Computed values

ZrTi3GaAl3 [Pm, #6] by DFT (PBE) → density of electronic states g(E) within roughly 0.4 eV on either side of the Fermi level 0.828 states/eV per atom, alloy formation enthalpy from the Pmmm parent compounds Ti4GaAl3 and Zr4GaAl3 19.29 meV per atom
Mg5Al3 [C2, #5], cadmium incorporated on the magnesium sublattice (site 3 of 3), 5% Cd substitution by DFT-LDA → density of electronic states g(E) within roughly 0.4 eV on either side of the Fermi level 0.408 states/eV per atom
Si2CGe [R3m, #160], boron incorporated on the carbon sublattice (site 2 of 2), 1 out of 8 by DFT (PBEsol) → density of electronic states g(E) within roughly 0.4 eV on either side of the Fermi level 0.185 states/eV per atom
NbWCN [P3m1, #156], titanium incorporated on the niobium sublattice (site 3 of 3), 11.1% Ti substitution by DFT (PBE) → density of electronic states g(E) within roughly 0.4 eV on either side of the Fermi level 0.439 states/eV per atom
ZrWS4 [P-6m2, #187] by GFN1-xTB (tight binding) (remark: doubtful: it relaxed to a cell whose proportions differ from the given one's by over 8%) → density of electronic states g(E) within roughly 0.4 eV on either side of the Fermi level 0.273 states/eV per atom
Ag, iron at a substitutional site, 12.5% Fe substitution by DFT (PBEsol) (remark: doubtful) → density of electronic states g(E) within roughly 0.4 eV on either side of the Fermi level 0.751 states/eV per atom, near-EF spin polarization -60.82 %
Sc3Cu2AuSi3 [Amm2] by r2SCAN meta-GGA → density of electronic states g(E) within roughly 0.4 eV on either side of the Fermi level 0.213 states/eV per atom
WMo3 [P4/mmm], under +1.5% of biaxial strain in the (001) plane by DFT (PBE) → density of electronic states g(E) within roughly 0.4 eV on either side of the Fermi level 0.592 states/eV per atom
Ir2PtPdSi4 [Pm, #6], indium incorporated on the silicon sublattice (site 4 of 4), 12.5% In substitution by DFT (PBE) → density of electronic states g(E) within roughly 0.4 eV on either side of the Fermi level 0.181 states/eV per atom
NaTl-type LiGa, neutral lithium vacancy, periodic cell with 32 atoms by MS2 → density of electronic states g(E) within roughly 0.4 eV on either side of the Fermi level 0.104 states/eV per atom
TaNbN [P31m], As substituting for N (site 1 of 2), 1 in 9 by DFT (PBEsol) → density of electronic states g(E) within roughly 0.4 eV on either side of the Fermi level 0.433 states/eV per atom
W3Al2MoN6 [Cm] by AM05 → density of electronic states g(E) within roughly 0.4 eV on either side of the Fermi level 0.273 states/eV per atom